Q: What does r²SCAN+rVV10 give for monoclinic SnAs (tin arsenide) [C2/m, no. 12] (no spin)?
A: The heat of formation is -0.08 eV atom⁻¹.